Simulation summary

According to scalar-relativistic PBE0, an isolated pair of neutral He and Sb atoms (lowest electronic state found, head-on collision, by centre-of-mass energy) (remark: not checked against measurements) has a distance of closest approach (at 1 eV) of 2.118 Å, a distance of closest approach (at 3 eV) of 1.590 Å, a distance of closest approach (at 10 eV) of 1.207 Å, a distance of closest approach (at 30 eV) of 0.947 Å, a distance of closest approach (at 100 eV) of 0.681 Å and a distance of closest approach (at 300 eV) of 0.4609 Å.

According to r²SCAN, an O atom (bonded to 2 In and 1 Ga at 1.84 to 2.26 Å) in amorphous InGaZnO₄ generated with a cooling rate of 270 K/ps (no defects, quench #8) (remark: such values missed their lab check; a learned potential made the glass) has a quadrupole coupling C_Q of ¹⁷O of 4.12 MHz and a field-gradient asymmetry η of 0.69.

According to ωB97M-V//ωB97X-D3(BJ), the reaction SnHCl⁺(g, rearranged) → SnH(g) + Cl⁺(g) (remark: not checked against measurements) has a dissociation energy at 0 K of 8.34 eV.

According to r²SCAN-D4//PBE0-D3(BJ), the gas-phase reaction CoCp(CO)(py) → CoCp(CO) + pyridine (py: pyridine) (remark: this method missed its lab check; a ground state's spin is unsure) has a bond dissociation enthalpy at 298 K of 63.2 kJ/mol.

At the PBEsol level, a supported Ir2 cluster on the bare (10-10) facet of ZnO in the wurtzite (B4) structure (adsorbed without reacting with the surface) (remark: the same calculation in r2SCAN+rVV10 missed its lab check; rests on an intact structure that is metastable against reacting with the surface) shows an energy of the heaped or upright form less the flat-lying form of 0.85 eV.

At the LDA + Kubo-Greenwood on PBEsol geometries level, randomly distributed Al_Mo substitutional defects in Mo₂N (space group I4₁/amd) (12.0 defects per 100 lattice sites, i.e. 18% of the Mo sublattice, static lattice, directionally averaged) (remark: not checked against measurements; the perfect host distorts too; even the perfect host changes shape in PBEsol, so it may not keep this structure) shows a residual resistivity of 136 μΩ cm and a residual resistivity per defect concentration of 11 μΩ cm per % of sites.

At the rev-vdW-DF2 level, CH₃CO/RuSi(110) (CsCl-type, Ru/Si-terminated) shows a net Bader charge on the adsorbate of -0.31 e, a work function change on adsorption (one adsorbate per 0.97 nm²) of -0.39 eV and a highest harmonic wavenumber of the adsorbate of 3029 cm-1.

According to scalar-relativistic r²SCAN, an isolated pair of neutral He and Sr atoms (lowest electronic state found, head-on collision, by centre-of-mass energy) (remark: not checked against measurements) has a distance of closest approach (at 1 eV) of 1.976 Å, a distance of closest approach (at 3 eV) of 1.612 Å, a distance of closest approach (at 10 eV) of 1.266 Å, a distance of closest approach (at 30 eV) of 0.949 Å, a distance of closest approach (at 100 eV) of 0.647 Å and a distance of closest approach (at 300 eV) of 0.4359 Å.